{"formula": "MgGe2Bi2", "sg": "Pm", "xc": "r2SCAN+rVV10", "net magnetic moment μ [Bohr magnetons per atom]": 0.00}
{"formula": "Mg19SiO2N10", "sg": "P63/mmc", "xc": "r2SCAN meta-GGA", "net magnetic moment μ [Bohr magnetons per atom]": 0.00}
{"formula": "orthorhombic ErMnO3", "xc": "HSE06 hybrid DFT", "remark": "4f moments left out", "net magnetic moment μ [Bohr magnetons per atom]": 0.00}
{"formula": "Ba2ScCrN4", "sg": "P-1", "xc": "r2SCAN meta-GGA", "net magnetic moment μ [Bohr magnetons per atom]": 0.00}
{"formula": "YMnSi", "sg": "P4/nmm", "xc": "r2SCAN meta-GGA", "net magnetic moment μ [Bohr magnetons per atom]": 0.00}
{"formula": "Mn3Zn3C", "sg": "Pbcm", "xc": "DFT (PBEsol)", "net magnetic moment μ [Bohr magnetons per atom]": 0.00}
{"formula": "MnFe5Ga2N8", "sg": "P-42m", "xc": "r2SCAN meta-GGA", "net magnetic moment μ [Bohr magnetons per atom]": 0.06}
{"formula": "AgBi2Te4", "sg": "Pm", "xc": "r2SCAN+rVV10", "net magnetic moment μ [Bohr magnetons per atom]": 0.00}
{"formula": "CdGaAsO", "sg": "P63mc", "xc": "r2SCAN+rVV10", "net magnetic moment μ [Bohr magnetons per atom]": 0.00}
{"formula": "InAlSnO4", "sg": "P21/c", "xc": "r2SCAN+rVV10", "net magnetic moment μ [Bohr magnetons per atom]": 0.00}
{"formula": "Ga3Ge2", "sg": "I4/mmm", "xc": "r2SCAN meta-GGA", "net magnetic moment μ [Bohr magnetons per atom]": 0.00}
{"formula": "Fe2Al2Ge", "sg": "I4/mmm", "xc": "r2SCAN meta-GGA", "net magnetic moment μ [Bohr magnetons per atom]": 0.00}
{"formula": "Sr2WO4S", "sg": "P21/c", "xc": "r2SCAN meta-GGA", "net magnetic moment μ [Bohr magnetons per atom]": 0.00}
{"formula": "ZrCo3Ge3", "sg": "P21/m", "xc": "r2SCAN meta-GGA", "remark": "the magnetic order is undecided", "net magnetic moment μ [Bohr magnetons per atom]": 0.00}
{"formula": "ZnCrF4", "sg": "P-1", "xc": "r2SCAN+U", "remark": "the magnetic order is undecided", "net magnetic moment μ [Bohr magnetons per atom]": 0.67}
{"formula": "Sr5O4", "sg": "I4/mmm", "xc": "r2SCAN meta-GGA", "net magnetic moment μ [Bohr magnetons per atom]": 0.00}